r2SCAN+rVV10 run on Br adsorbed on clean Nb(110), coverage 4.3 nm⁻², A = 0.92 nm² per surface cell (remark: from a provisional projection) finished: mean ICOHP for Br-Nb pairs where the added Br binds to 3 Nb = -2.08 eV, average covalent bond order ICOBI between Br and Nb for newly added Br bonded to 3 Nb = 0.33